When tetragonal Co1 Ga1 Ru1 Ta1 [#111] is calculated with HSE03 (remark: doubtful: it includes the strain energy of another functional's geometry), the energy relative to the F-43m order is -19.03 meV/atom. We ran r2SCAN meta-GGA on ZnSb2O6 [C2/m] and found that its mean electron mass is 0.25 m_e.